When hexagonal yttrium cobalt gallium sulfide Y3CoGaS7 (P6_3, no. 173) is calculated with PBEsol, the largest spin moment on one atom is 0.770 μB.
We ran r2SCAN on trigonal magnesium lead tin selenide MgPb3Sn2Se6 (P3m1, no. 156) (ε_[11-20] = +1%, uniaxial) and found that its energy relative to the unstrained cell is 0.505 meV/atom and its uniaxial stress, positive in tension is 0.601 GPa.
We ran MACE-MPA-0 (machine-learned potential) on Dy3Li3Si2Ge (P-62m) and found that its elastic constant C44 is 59.85 GPa, its Poisson's ratio (Hill average) is 0.192, its longitudinal speed of sound in a polycrystal is 4.471 km/s, its transverse speed of sound in a polycrystal is 2.761 km/s and its elastic Debye temperature is 333.5 K.
We ran rev-vdW-DF2 on rhombohedral cadmium scandium sulfide CdSc2S4 (R-3m, no. 166) and found that its energy of formation is -1.61 eV per atom.
When orthorhombic SiCl2F3I (Cmce, no. 64) is calculated with HSE06+D3 (remark: doubtful: it relaxed to a cell whose proportions differ from the given one's by over 8%), the calculated band gap is 3.75 eV.
We ran PBEsol on rhombohedral BaTa2As2O11 (R-3m, no. 166) (applied [1-100]–[11-20] shear of +1.5%) and found that its energy relative to the unstrained cell is 0.539 meV/atom and its shear stress is 0.809 GPa.
When cubic double perovskite Sr2AlNbO6 (biaxially strained by +1.5% in the (001) plane) is calculated with HSE06, the density is 5.434 g/cm³, the mean distance to the nearest neighbour is 2.093 Å, the shortest distance from O to its first shell of neighbours is 1.882 Å, the longest distance from O to its first shell of neighbours is 1.989 Å and the strain normal to the (001) plane is -1.068 %.
We ran r2SCAN on scheelite-type BaWO4 (biaxially strained by -0.75% in the (001) plane) and found that its strain normal to the (001) plane is 0.795 %.
When orthorhombic hafnium tin telluride HfSnTe4 (Cmc2_1, no. 36) is calculated with HSE06, the calculated smallest direct gap is 0.675 eV.
When KMn2F7 (Cmmm) is calculated with HSE06, the volume is 14.4 Å³ per atom.
When tetragonal RbKSc2P2O (I4mm, no. 107) is calculated with BEEF-vdW, the energy of formation is -1.51 eV per atom.
We ran HSE06 on TiIrO4 (Pmmm) and found that its density of states within about 0.4 eV of the Fermi level is 0.180 states/eV per atom.
We ran PET-MAD-S 1.6 (machine-learned potential) on tetragonal vanadium gallium silicide V4GaSi (P4/mmm, no. 123) and found that its energy of formation is -0.34 eV per atom.
We ran r2SCAN on tetragonal intermetallic Cu5Zn4In (P4/mmm, no. 123) (ε_[110] = -0.8%, uniaxial) and found that its volume is 13.2 Å³ per atom.
When monoclinic Ba2La2Cu2Se3S3 (Pm, no. 6) (biaxially strained by +1.5% in the (001) plane) is calculated with PBEsol, the volume is 27.3 Å³ per atom.
When orthorhombic barium strontium titanium oxide Ba5SrTi4O14 (Amm2, no. 38) (P = 3 GPa) is calculated with Hartree-Fock, the calculated smallest direct gap is 12.29 eV.
We ran LDA on trigonal sodium indium lanthanum phosphide NaIn2LaP2 (P-3m1, no. 164) (fixed NaLi2LaP2 cell) and found that its density of states within about 0.2 eV of the Fermi level is 0.397 states/eV per atom.
When InTa3Bi5 (P6/mmm) (-1% biaxial strain in the (10-10) plane) is calculated with PBEsol, the density of states within about 0.2 eV of the Fermi level is 0.542 states/eV per atom, the energy relative to the unstrained cell is 1.854 meV/atom and the mean in-plane stress, positive in tension is -1.058 GPa.
We ran TASK on Sr3Mg2Ag2Bi4 (P-3m1) (remark: doubtful: the gap is so narrow that the bands may be inverted) and found that its hole mass (harmonic mean over directions) is 0.035 m_e.
When tetragonal iron iridium nickel silicide Fe4IrNiSi2 (P-4m2, no. 115) is calculated with PBEsol, the energy of formation is -0.36 eV per atom.
When In6TaVO8 (Pmm2) (-1.6% biaxial strain in the (001) plane) is calculated with HSE06, the calculated smallest direct gap is 2.046 eV, the energy relative to the unstrained cell is 2.203 meV/atom and the mean in-plane stress, positive in tension is -1.096 GPa.
When rhombohedral CAl4Cl6O (R3m, no. 160) is calculated with SevenNet-l3i5+D3(BJ) (machine-learned potential), the lowest optical phonon at the zone centre (negative if imaginary) is -113.4 cm⁻¹.
We ran HISS+SOC on tetragonal tungsten cobalt silicide WCo3Si5 (I-4m2, no. 119) and found that its calculated band gap is 0.00 eV.
When rhombohedral sodium cadmium fluoride NaCdF3 (R3c, no. 161) is calculated with PBEsol, the density is 4.463 g/cm³, the mean distance to the nearest neighbour is 2.211 Å, the lattice constant a is 5.744 Å and the mean distance from the Cd site to its 6 nearest neighbours is 2.234 Å.